Simulation summary

formula  symmetry  functional  remark  K/μ  compressional wave velocity [km s⁻¹]  shear wave velocity [km s⁻¹]  average sound velocity [km s⁻¹]  T_Debye [K]  minimum lattice thermal conductivity κ_min [W m⁻¹ K⁻¹]
orthorhombic Zn5Pd4Ca2  Fmmm  r²SCAN  metallic, and in good metals electrons carry most of the heat  2.53  4.38  2.22  2.49  282  0.71